According to Boltzmann equation in PET-MAD, on a structure that the potential relaxed and DFT didn't, with Y's mass set to 138.9, GaYB2O6 (R-3) (temperature: 300, mass of: Y, mass: 138.9) has a wave-like tunneling fraction of κL at 300 K from the Boltzmann transport equation with a machine learning potential and one element's atomic mass altered of 5.44 %, a four-phonon scattering fraction for heat-carrying phonons at 300 K (BTE, MLIP, one element's mass changed) of 3.8 %, a Λ50 at 300 K (phonon BTE, MLIP, mass of one element changed) of 41.5 nm, an a-axis lattice thermal conductivity at 300 K (BTE, machine-learned potential, atomic mass of one element modified) of 6.96 W/(m K), a b-axis lattice thermal conductivity κ_lat at 300 K with mass substitution on one element (machine-learned interatomic potential, phonon BTE) of 6.96 W/(m K) and a c-axis lattice thermal conductivity κl at T = 300 K from Boltzmann transport with a machine-learning force field (MLFF) and a modified mass for one atomic species of 7.81 W/(m K).

At the r2SCAN level, the Li-Cu-Al compound LiCu12Al16 (I-43m) shows a volume of 13.6 Å^3/atom.

At the r²SCAN+rVV10 level, the (01-11) surface of Ca4Zn2Te3 (P-3m1) shows a work function of 2.92 eV.

According to r2SCAN, sodium fluoride (Na4F) (Cmcm) has a formation energy from the elements of -1.12 eV atom⁻¹.

According to r2SCAN, zirconium niobium nitride (ZrNb2N) (P4/nmm) has a total magnetic moment per atom of 0.00 μ_B/atom.

According to DD-r²SCANH with spin-orbit coupling, ordered Sr0.75Ca0.25O (Pm-3m) has a theoretical band gap of 6.20 eV.

At the r2SCAN level, rock-salt ScN (Fm-3m) shows a total magnetic moment per atom of 0.00 μ_B/atom.

According to r²SCAN+rVV10, thallium erbium selenide (TlErSe2) (R-3m) has a D_calc of 7.88 g/cm^3 and an energy above the convex hull of competing phases of -54 meV/atom. Experimentally, TlErSe2 (monoclinic) has a density of 7.56 g/cm³ (X-ray).